DFT results

HSE06 run on BaAgP in P6̄m2, uniaxial [0001] strain of -3% finished: calculated min. direct gap = 1.447 eV, strain energy per atom = 6.560 meV atom⁻¹, uniaxial stress (tension positive) = -2.622 GPa
HSE12+SOC run on CsYHgF₆ in P312, +2% axial strain along [0001] at fixed cross-section finished: calculated min. direct gap = 5.906 eV
HSE06 run on AuCdAlS3 in Cm finished: calculated min. direct gap = 1.468 eV
HSE06 run on Ga2Al2BN5 in Imm2 finished: calculated min. direct gap = 4.447 eV
HSE06 run on SiC in I2₁2₁2₁, +0.5% (001) biaxial strain finished: calculated min. direct gap = 0.166 eV; vs lab value: unstrained SiC (cubic, F-43m): smallest direct gap 6.0 eV (300 K)
evGW0@r2SCAN run on Na₃HF₂ in Immm, uniaxial [001] strain of -0.8% finished: calculated min. direct gap = 9.727 eV
MS-PBEl run on orthorhombic LaGaO₃, +0.75% (001) biaxial strain finished: calculated min. direct gap = 4.033 eV; vs lab value: unstrained LaGaO3 (orthorhombic perovskite, Pnma): band gap 4.4 eV
SOGGA11-X run on Hg₃S₂Se in R3m finished: calculated min. direct gap = 1.685 eV
HSE06 run on BeAg₂GeTe₃Se in P1 finished: calculated min. direct gap = 1.351 eV
HSE06 run on Ge2BiGaTe5 in Cm finished: calculated min. direct gap = 0.925 eV, orientationally averaged effective hole mass (harmonic average) = 0.267 mₑ
HSE06 run on Ba₂AlAsO₆ in Fm3̄m finished: calculated min. direct gap = 2.423 eV
HISS run on FrTl₂TaO₄ in I4̄2m finished: calculated min. direct gap = 2.981 eV, orientationally averaged effective hole mass (harmonic average) = 0.739 mₑ
HSE06 run on Mg4STe3 in Cm, +1% biaxial strain in the (001) plane finished: calculated min. direct gap = 2.731 eV
HISS+SOC run on Ga₇As₄Sb₃ in R3m finished: calculated min. direct gap = 0.149 eV
HSE06 run on ZrAuGa in F4̄3m, uniaxial [001] strain of +0.75% finished: calculated min. direct gap = 0.988 eV
DD-r2SCANH run on Na₂SrPbBr₆ in R3 finished: calculated min. direct gap = 6.195 eV